Simulation summary

isolated W atom adsorbed on the basal plane of single-layer 1T-HfS2 by r2SCAN+rVV10 → shortest distance to an S atom at the most stable adsorption site 2.31 Å, height h at the preferred adsorption site, above the top atom of the clean surface 0.68 Å, q_Bader at the most stable adsorption site 0.70 e, adatom spin moment magnitude (Hirshfeld) at the preferred adsorption site 0.00 μB